Computed values

Q: What does DFT-LDA give for AsBGa3PSb2 (Pm, No. 6)?
A: The average DOS within approximately ±0.2 eV of the Fermi level is 0.073 states/eV per atom.